First-principles data

We ran PBEsol on BaK2S2 in P-3m1, no. 164 (in the unit cell of BaAg2S2) and found that its mean distance to the closest neighbouring atom is 2.805 angstrom and its avg. NN distance at the K site (4 neighbors) is 2.792 angstrom.

We ran PBE on InNbO4 in P2/c (+5.4% shear strain between [001] and [010]) and found that its mean distance to the closest neighbouring atom is 1.964 angstrom, its distance from oxygen to the closest atom in its first coordination shell is 1.893 angstrom and its maximum distance from O to its first-shell neighbors is 2.226 angstrom.

We ran r²SCAN on In8AsPSb6 in Imm2, no. 44 (uniaxial ε_[100] = +1.5%, ε_⊥ = 0) and found that its mean distance to the closest neighbouring atom is 2.734 angstrom, its distance from antimony to the closest atom in its first coordination shell is 2.797 angstrom and its maximum distance from Sb to its first-shell neighbors is 2.866 angstrom.

We ran PBE on a free-standing 2D crystal of WNBr and found that its mean distance to the closest neighbouring atom is 2.257 angstrom, its height difference Δz between the highest and lowest atoms is 2.824 angstrom, its a-axis lattice constant is 3.203 angstrom and its avg. NN distance at the W site (3 neighbors) is 2.003 angstrom.

We ran PBE on a free-standing 2D crystal of NbTe2 (-1.2% equibiaxial in-plane strain) and found that its mean distance to the closest neighbouring atom is 2.813 angstrom, its height difference Δz between the highest and lowest atoms is 3.722 angstrom, its distance from niobium to the closest atom in its first coordination shell is 2.813 angstrom and its maximum distance from Nb to its first-shell neighbors is 2.813 angstrom.

We ran PBE on Ru2CoNi in P3m1, no. 156 (in the unit cell of Ru2IrNi) and found that its mean distance to the closest neighbouring atom is 2.596 angstrom and its avg. NN distance at the Co site (12 neighbors) is 2.649 angstrom.

We ran PBE on Hf2Ti2VN5 in R-3m (-4.5% uniaxial strain along [11-20], other dimensions held) and found that its mean distance to the closest neighbouring atom is 2.114 angstrom, its distance from nitrogen to the closest atom in its first coordination shell is 2.063 angstrom and its maximum distance from N to its first-shell neighbors is 2.230 angstrom.

We ran PBEsol on GaAl2N3 in Cm, no. 8 (+1.5% (010) biaxial strain, out-of-plane dimension fixed) and found that its mean distance to the closest neighbouring atom is 1.918 angstrom, its distance from aluminum to the closest atom in its first coordination shell is 1.906 angstrom and its maximum distance from Al to its first-shell neighbors is 1.931 angstrom.